{"compound": "(101) surface of α-cristobalite SiO2 with 4.9 Q³ silanols/nm²", "system": "band of the antisymmetric C-H stretch of CH3 bonded to Si (6 modes per cell) at the reacting site before the step O-SiMe3* + InMe3 → O-InMe2* + SiMe4 (earlier: SiMe3(NMe2) binds at O-H and loses NMe2 as HNMe2), 1.6 nm² cell", "method": "rev-vdW-DF2", "bond length averaged over the stretching bonds [Å]": 1.103}
{"compound": "Pd-Al compound Pd2Al3", "space_group": "No. 164", "system": "freestanding 0.8-nm-thick (10-10)-oriented thin film, 7 atomic layers, both faces Al-terminated", "method": "RPBE on rescaled r2SCAN geometries", "remark": "this method missed its lab check on elements' work functions", "work function [eV]": 3.94}
{"compound": "fluorite CoSi2 Σ3 (112)[1-10] symmetric tilt grain boundary with Cu replacing Co", "system": "2.89 solute atoms per nm²", "method": "PBEsol + Landauer transport", "remark": "the same calculation in r2SCAN missed its lab check on pure metals' clean boundaries; the solute changed the boundary's structure; may not be converged", "excess specific resistance relative to the clean boundary [fΩ m²]": -0.37, "specific resistance [fΩ m²]": 1.23, "mean electron reflectance [%]": 50.2, "ballistic Landauer conductance per unit area [×10¹⁵ S/m²]": 0.4074}
{"compound": "MgZn7Se8", "space_group": "F-43m", "system": "interstitial Ag, an ordered alloy", "method": "r2SCAN with HSE06 band edges + a hydrogenic model with r2SCAN's band mass", "remark": "a lower state may be missing; less sure for a partly filled d or f shell; the host's gap may be too narrow", "(+/0) donor level above the valence band [eV]": 2.47, "(+/0) donor level below the conduction band [eV]": 0.02}
{"compound": "alpha-aluminum(III) oxide", "system": "substitutional Y on the Al site paired with an O vacancy, charge -1, spin 1/2, about C1 symmetry, nucleus: O with 4 Al at 1.84 to 2.05 Å, 2.99 Å from the atom with the most spin", "method": "HSE", "p-projected spin magnetization within the atom's PAW sphere [electrons]": 0.021}
{"compound": "P substituting for Co at the coincidence interface of Si-terminated CoSi2(111) with N-terminated wurtzite AlN(000-1)", "system": "substituting for Co 1.4 Å from the interface plane, one solute atom per 1.10 nm², matched at 9:13 surface cells, rotated by 13.9°, AlN strained by 0.7% and 0.7%", "method": "r²SCAN", "remark": "not checked against measurements; an idealized interface, with no sites tried inside the AlN; the solute relaxes over 1 Å off that site", "solute segregation energy, referenced to a substitutional site in bulk CoSi2 (negative values favour segregation) [eV]": -0.05}
{"compound": "TaN", "space_group": "P-62m", "system": "Pd migration by the vacancy mechanism, on Ta's site, paired with a vacancy of Ta", "method": "r²SCAN", "net Bader charge of the Pd atom in the transition state [e]": -0.12, "Pd magnetic moment at the saddle point [μ_B]": 0.01, "saddle-point relaxation volume [Å³]": 6.9, "minimum Pd-N distance at the transition state [Å]": 2.00}
{"compound": "near-interface Si_Al in an a-Al2O3/a-InGa3Zn2O8 stack", "system": "0.3 Å into the amorphous InGa3Zn2O8 from interface 1, at a site bonded to 5 O", "method": "HISS", "remark": "one site in one model; shallow levels aren't counted", "stable charge state q for any EF in the a-InGa3Zn2O8 gap [e]": 1}